crystal & symmetry & case & theory & remark & result \\
\hline
NbTaSi$_{2}$ & Cmmm & - & PBE & - & atomic volume 15.8 Å^3/atom \\
TiO$_{2}$ & Pnma & - & GFN1-xTB (tight binding) & doubtful: it relaxed to a cell whose proportions differ from the given one's by over 8% & lowest zone-center optical phonon frequency (negative if imaginary) 17.03 1/cm \\
MgZn$_{2}$O$_{3}$ & P6$_{3}$mc & - & PBEsol & - & atomic volume 11.9 Å^3/atom \\
Fe2PtPd & P4/mmm & - & MACE-MPA-0 (machine-learned potential) & - & Voigt–Reuss–Hill shear modulus 78.46 GPa; E$_{VRH}$ 205.5 GPa; C11 335.9 GPa; C12 87.84 GPa; C13 143.3 GPa; C33 215.8 GPa \\
AuCu3-type ScIn$_{3}$ & - & - & PBE & - & Poisson's ratio (Voigt–Reuss–Hill average) 0.328; polycrystalline P-wave velocity 3.541 km s⁻¹; v$_{t}$ (polycrystal) 1.793 km s⁻¹; Θ$_{D}$ (elastic) 210.0 K \\
SnGe$_{3}$SSe$_{3}$ & Pm & - & LDA & doubtful: it includes the strain energy of another functional's geometry & formation energy -0.28 eV/atom \\
rock-salt RbBr & Fm-3m & ε$_{biax}$ = -1.5% in the (110) plane & r²SCAN & - & electron band mass 0.38 m_0 \\
WTeMo$_{2}$O$_{12}$ & P4 & - & r²SCAN & doubtful & electron band mass 0.26 m_0 \\